When holes in Ba2Zn2O2TeSe (P3m1) is calculated with HSE06 + spin-orbit coupling, the S (300 K, doping 1e+18 cm⁻³) is 421 μV K⁻¹, the S (300 K, doping 1e+19 cm⁻³) is 223 μV K⁻¹ and the S (300 K, doping 1e+20 cm⁻³) is 51 μV K⁻¹.
When holes in MgTa2O6 (P42/mnm) is calculated with HSE06 + spin-orbit coupling, the S (300 K, doping 1e+18 cm⁻³) is 574 μV K⁻¹, the S (300 K, doping 1e+19 cm⁻³) is 376 μV K⁻¹, the S (300 K, doping 1e+20 cm⁻³) is 188 μV K⁻¹ and the S (300 K, doping 1e+21 cm⁻³) is 52 μV K⁻¹.